Simulation summary

Formula & System & Method & Remark & Result \\
\hline
splitting of CF3C(O)2CC(CF3)O* into co-products CC(CF3)O* and CF3C(O)O* on the (100) face of rhodium & - & harmonic transition-state theory on r2SCAN+rVV10//rev-vdW-DF2 & the same calculation in rev-vdW-DF2 missed its lab check on barriers & log₁₀ of the forward rate constant k_f (s⁻¹) at 200 °C 5.8; log₁₀ of the forward rate constant k_f (s⁻¹) at 300 °C 7.2; log₁₀ of the forward rate constant k_f (s⁻¹) at 400 °C 8.1; log10 of the reverse rate constant in s⁻¹ at 300 °C, per site at unit coverages 0.3 \\
step HCOOH* → CHOH* + O* on DMBD-precovered Ru(0001) (1.3 DMBD/nm²) & 1.59 nm² cell, dmbd: 2,3-dimethylbutadiene & harmonic transition-state theory on rev-vdW-DF2 & this method missed its lab check on clean surfaces' barriers & log₁₀ of the forward rate constant k_f (s⁻¹) at 200 °C 5.3; log₁₀ of the forward rate constant k_f (s⁻¹) at 300 °C 6.5; log₁₀ of the forward rate constant k_f (s⁻¹) at 400 °C 7.4 \\